Calculated properties

La₇GeP₅ (Cmcm, no. 63) by r2SCAN+rVV10 (remark: metallic, and in good metals electrons carry most of the heat) -> Pugh ratio (K/G) 1.88, speed of longitudinal sound waves 4.63 km/s, v_t 2.58 km/s, mean acoustic wave velocity 2.88 km/s, θ_D 279 K, minimum lattice thermal conductivity κ_min 0.58 W/mK
FeLaN₃ (C2/m, no. 12) by r2SCAN -> conduction-band density-of-states effective mass 4.3 m0, effective density of states in the conduction band at room temperature 2.2e+20 per cm³, energy separation to the next conduction band of the same spin 0.05 eV, m_h* 1.6 m0, valence-band density-of-states effective mass 4.3 m0, N_V (300 K) 2.2e+20 per cm³
InSr₂O₃Br (P4/nmm, no. 129) by r2SCAN+rVV10 -> effective mass of conduction electrons within the a–b plane 0.31 m0, electron m* (∥ c) 0.56 m0
Y₄CTe₂Se (P2/m, no. 10) by r2SCAN -> 400–700 nm absorption cross section per volume of a sphere in water in the small-particle limit 13 μm²/μm³, 700–1350 nm absorption cross section per volume of a sphere in water in the small-particle limit 9.3 μm²/μm³